Calculated properties

DFT-PBE predicts that InGa<sub>2</sub>AlO<sub>6</sub> (R3) (uniaxial strain ε = -3% along [1-100]) has a lattice constant c of 13.92 Å, a density of 6.027 g/cm³, a mean distance to the nearest neighbour of 1.938 Å, a shortest distance from Al to its first shell of neighbours of 1.899 Å, a longest distance from Al to its first shell of neighbours of 1.972 Å and a mean transverse strain of 0.979 %.